DFT results

When Ti2VPd in P4/mmm is calculated with PBEsol, the ΔEf is -0.34 eV/atom.